reaction CH2NH* → CHNH* + H* on D023-ZrAl3(110) | non-spin-polarized r²SCAN+rVV10//rev-vdW-DF2 (remark: the same calculation in rev-vdW-DF2 missed its lab check; these minima needn't be the lowest) | ΔE‡_fwd relative to the local minimum adjoining the TS on the reactant side 0.801 eV | reverse barrier height measured from the first local minimum past the saddle point 0.200 eV
ZrO2 glass, reaction Zr-O + CH3OH → Zr-OCH3 + H-O of one molecule with one Zr-O bond, reacting bond 2.18 Å, picked for a low product, attacked Zr CN(O) = 6, leaving O CN(Zr) = 4, angles to the bond 100°/103°/106° | rev-vdW-DF2 on r²SCAN+rVV10 geometries (remark: the same calculation in r2SCAN+rVV10 missed its lab check on reaction energies; a learned potential made the glass; other bonds change too; the search is unsure in glasses with a metal; the attacked bond doesn't fully break) | Δ_rE relative to the infinitely separated molecule and glass, negative if exoergic -0.15 eV
one iridium atom incorporated substitutionally on the silicon sublattice of tetragonal MoSi2 at 2.3 Å below the Mo/Si-terminated (110) surface | BEEF-vdW on rescaled rev-vdW-DF2 geometries (remark: the same calculation in rev-vdW-DF2 missed its lab check on pure metals) | Ir_Si defect formation energy with chemical potentials from solid Ir and solid Si 2.26 eV | solute segregation energy (zero at the corresponding site 4.5 Å deep, negative where this site is more stable) -0.58 eV
Ta interfacial diffusion along the coincidence boundary between Cu(111) and 3C-SiC(111) terminated by Si, 13:9 supercell match, relative rotation 13.9°, with the strain (-1.4% and -1.4%) applied to SiC | r2SCAN (remark: this method missed its lab check; an idealized interface) | activation energy for diffusion along [-101] (including any defect formation energy) 3.02 eV | activation energy for diffusion along [1-21] (including any defect formation energy) 3.02 eV | minimum activation energy over directions, referenced to bulk diffusion 1.14 eV | minimum Q_gb plus segregation energy, relative to lattice diffusion 0.07 eV
cubic carbon (space group Fd-3m), substitutional Zr atom, charge +1, spin 1/2, about Cs symmetry, nucleus: C with 3 C at 1.46 to 1.53 Å and 1 Zr at 1.90 Å, with the most spin, mean of 2 alike | r²SCAN on HSE06 geometries (remark: in a test radical the isotropic part was over 25% off the all-electron value) | isotropic HFCC for ¹³C 40.9 MHz | b(¹³C) (where A∥ = a + 2b) 28.7 MHz
surface reaction WOCl4_ad → WCl4_ad + O_ad on Si-terminated WSi2(112) (tetragonal phase) in the presence of 18.5 coadsorbed W per nm², 1.24 nm² of surface per periodic cell | rev-vdW-DF2 (remark: this method missed its lab check on clean surfaces' barriers; an adsorbed state may be short-lived; it may split as it lands; the barrier may be far too high, as the path may not begin at the reactant's lowest pose; the saddle has no imaginary mode on a rigid slab; the layer is metastable; further bonds break past the saddle) | transition-state energy relative to the adsorbed reactant 0.78 eV
atomic H adsorbed on Ru(10-15) precovered with 2.4 acac per nm², 1.69 nm² cell, acac: acetylacetonate | optB88-vdW//rev-vdW-DF2 (remark: the same calculation in rev-vdW-DF2 missed its lab check on clean surfaces) | formation energy E_f with respect to gaseous H2 -0.49 eV
WC (space group P-6m2), Zr migration by the vacancy mechanism, on W's site, paired with a vacancy of W | RPBE on r²SCAN geometries (remark: not checked against measurements; may not be converged with the cell's size) | impurity–vacancy binding energy (positive if attractive) 0.65 eV
orthorhombic hafnium(IV) oxide (space group Pca21), pair made of a native O interstitial and a Si substitutional on Hf, +1 charge state, S = 1/2, symmetry close to C1 | r²SCAN on HSE06 geometries (remark: the electron may be partly the host's own) | total spin population on the Hf atoms 0.00 electrons | total spin population on the O atoms 1.00 electrons | total spin population on the Si atoms -0.01 electrons
Ni interstitial in a-MgSiO3, in charge state +1, mean value across supercells | r2SCAN (remark: a learned potential made the glass) | q_Bader(Ni) at the migration saddle 0.70 e | saddle-point net spin moment for migration 1 Bohr magnetons | d_NN(Ni) at the migration transition state 1.88 Å | E_strain(TS) of the amorphous host, migration 0.65 eV
F out-diffusion at the W(110) surface, 1.8 F atoms/nm², from the lowest-energy site at a depth of 2.15–4.3 Å to the lowest-energy site within 2.15 Å below the surface | RPBE on rescaled rev-vdW-DF2 geometries (remark: not checked against measurements; not the effective barrier, as the route passes a lower minimum that would trap the atom) | energy of the saddle point relative to the starting site, without zero-point energy 0.93 eV
regular As-As bond with added H and OH near the interface of Al2O3 on As-terminated In0.5Ga0.5As(001), interface 1 (Al2O3 on the upper As-terminated In0.5Ga0.5As(001) face), 1.2 Å into the In0.5Ga0.5As | HSE06 (remark: one site in one model; a lower structure may be missing; includes a wider rearrangement of the stack; not checked against measurements) | binding energy (positive if bound) relative to a free H atom and a free OH radical (charge 0 before and after) 6.37 eV | binding energy (positive if bound) relative to a free H atom and a free OH radical (Fermi level at the VBM of In0.5Ga0.5As) 6.37 eV | binding energy (positive if bound) relative to a free H atom and a free OH radical (Fermi level at mid-gap of In0.5Ga0.5As) 6.37 eV | binding energy (positive if bound) relative to a free H atom and a free OH radical (Fermi level at the CBM of In0.5Ga0.5As) 6.37 eV